{"compound": "Rh2Ni (001) surface", "space_group": "Pmmn", "system": "film 15.5 angstroms in thickness", "method": "HSE03", "magnetic moment [μB per atom]": 0.89}
{"compound": "Cd4Zn4SeO7", "space_group": "R3m", "system": "distant dopant pair", "method": "HSE06 hybrid DFT", "theoretical widest gap near the Fermi level [eV]": 0.499, "theoretical gap between filled and empty levels [eV]": 0.499}
{"compound": "Sc4TiSb5", "system": "(001) film, approx. thickness: 14 Å, orientation: {100} (parent cubic basis), substitution: La for outermost Sc", "method": "r2SCAN meta-GGA", "density of states within about 0.2 eV of the Fermi level [states/eV per atom]": 0.446}
{"compound": "Sb2STe2", "space_group": "P2/m", "method": "r²SCAN+D3(BJ)", "volume [Å³ per atom]": 30.2}
{"compound": "LiSnBr3", "system": "sheet", "method": "r2SCAN meta-GGA", "ionization energy [eV]": 6.66}
{"compound": "Ga3Al2P2As3", "space_group": "Cm", "method": "DFT-LDA", "theoretical widest gap near the Fermi level [eV]": 1.429, "theoretical gap between filled and empty levels [eV]": 1.429}
{"compound": "Sr3Cu4Al2", "space_group": "C2/m", "method": "r2SCAN meta-GGA", "volume [Å³ per atom]": 22.8}
{"compound": "hcp barium", "system": "neutral lattice vacancy, 36-atom simulation cell", "method": "r2SCAN meta-GGA", "mean outward shift of the defect site's first shell of neighbours [Å]": -0.039, "largest shift of a host atom [Å]": 0.048}
{"compound": "Ga2V2O7 (010) surface", "space_group": "C2/m", "system": "film 8.5 angstroms in thickness", "method": "HISS", "ionization energy [eV]": 7.58}
{"compound": "ordered In0.8Ga0.2Te (010) surface", "space_group": "Immm", "system": "film 9.2 angstroms in thickness", "method": "HSE06 hybrid DFT", "remark": "doubtful: it includes the strain energy of another functional's geometry", "surface energy [J/m²]": 0.18}
{"compound": "Cu3Au-type Ni3Sn", "system": "substitutional tungsten impurity at the tin site, 1/8 substitution", "method": "r²SCAN+rVV10", "density of states within about 0.4 eV of the Fermi level [states/eV per atom]": 0.551}
{"compound": "HfSi3O8", "space_group": "Immm", "method": "r2SCAN meta-GGA", "formation energy [eV per atom]": -2.99}
{"compound": "CsAgSe4 (001) surface", "space_group": "P2_12_12_1", "system": "film 13.9 angstroms in thickness", "method": "PBEsol+D3(BJ)", "remark": "doubtful: it includes the strain energy of another functional's geometry", "surface energy [J/m²]": 0.36}
{"compound": "Na4FeO3", "space_group": "Cc", "system": "neutral sodium vacancy (site 4 of 4), 32-atom simulation cell", "method": "optB88-vdW", "net spin moment of the cell [μB]": 15, "largest spin moment on one atom [μB]": 3.284}
{"compound": "MgScInS4", "space_group": "Imma", "system": "substitutional selenium impurity at the sulfur site (next to 1 In, 2 Mg and 1 Sc), 1/16 substitution", "method": "r2SCAN meta-GGA", "lattice constant a [Å]": 7.554, "lattice constant b [Å]": 7.599, "lattice constant c [Å]": 10.76, "mean distance from the doped site to its 4 nearest neighbours [Å]": 2.629, "change in volume per atom [%]": 0.923}
{"compound": "Hf5RuZn4", "space_group": "P4/mmm", "method": "DFT-LDA", "theoretical gap between filled and empty levels [eV]": 0.000}
{"compound": "ZnGa2SiAs4", "space_group": "I-42m", "system": "substitutional cadmium impurity at the gallium site, 1/10 substitution", "method": "DFT-LDA", "theoretical widest gap near the Fermi level [eV]": 0.583, "theoretical gap between filled and empty levels [eV]": 0.000}
{"compound": "Ag2SnSiTe4", "space_group": "Fmm2", "method": "r2SCAN meta-GGA", "lattice constant a [Å]": 8.488, "lattice constant b [Å]": 10.15, "lattice constant c [Å]": 11.89}
{"compound": "Hf4NiPtSi6", "space_group": "Fmm2", "method": "r2SCAN meta-GGA", "mean distance from Pt to its 3 nearest neighbours [Å]": 2.278}
{"compound": "Zr4GaSnC2", "space_group": "P-6m2", "method": "PET-OMAD-S (machine-learned potential)", "elastic constant C44 [GPa]": 82.45, "Poisson's ratio (Hill average)": 0.236, "longitudinal speed of sound in a polycrystal [km/s]": 5.694, "transverse speed of sound in a polycrystal [km/s]": 3.348, "elastic Debye temperature [K]": 429.2}
{"compound": "ordered Cd0.25Zn0.75Te", "space_group": "P-4m2", "system": "neutral zinc on the cadmium site, 32-atom simulation cell", "method": "PBEsol0", "theoretical widest gap near the Fermi level [eV]": 2.461, "theoretical gap between filled and empty levels [eV]": 2.461}
{"compound": "fluorite neptunium dioxide (111) surface", "system": "film 12.3 angstroms in thickness", "method": "DFT (PBEsol)", "largest spin moment on one atom [μB]": 2.656}
{"compound": "Ba3Mg4Zn2Sb6", "space_group": "P31m", "method": "DFT (PBEsol)", "volume [Å³ per atom]": 30.4}
{"compound": "cesium octahydrotriborate", "space_group": "Cmcm", "system": "substitutional silicon impurity at the boron site (5-fold site), 1/18 substitution", "method": "TASK", "net spin moment of the cell [μB]": 1.011, "largest spin moment on one atom [μB]": 0.194}
{"compound": "HfAsP", "space_group": "P4/nmm", "system": "(100) surface, 3.6 Å film", "method": "r2SCAN meta-GGA", "electron affinity [eV]": 4.63}
{"compound": "HfTiPd4Al2 (11-20) surface", "space_group": "P-6m2", "system": "film 4.2 angstroms in thickness", "method": "HSE06 hybrid DFT", "work function [eV]": 4.50}
{"compound": "CrClBr2", "space_group": "C2/m", "system": "sheet, layer count 1", "method": "HLE17", "magnetic moment [μB per atom]": 0.75}
{"compound": "magnesium tetraboride", "space_group": "Pnma", "system": "substitutional strontium impurity at the magnesium site, 1/8 substitution", "method": "r2SCAN meta-GGA", "substitution energy [eV]": 0.41}
{"compound": "Co2Ni", "space_group": "I4/mmm", "method": "PET-OMat-S (machine-learned potential)", "elastic constant C44 [GPa]": 139.2, "Poisson's ratio (Hill average)": 0.268, "longitudinal speed of sound in a polycrystal [km/s]": 5.772, "transverse speed of sound in a polycrystal [km/s]": 3.248, "elastic Debye temperature [K]": 486.6}
{"compound": "ZnPS3", "space_group": "P-1", "system": "sheet, layer count 1", "method": "rVV10", "ionization energy [eV]": 6.51}
{"compound": "InGaSSe", "system": "substitutional lead impurity at the gallium site in a sheet, 1/9 substitution", "method": "HSE03", "remark": "doubtful", "ionization energy [eV]": 5.57}
{"compound": "Y2RuAgC", "space_group": "P4/mmm", "system": "substitutional sulfur impurity at the carbon site, 1/6 substitution", "method": "HSE06 hybrid DFT", "density of states within about 0.4 eV of the Fermi level [states/eV per atom]": 0.346}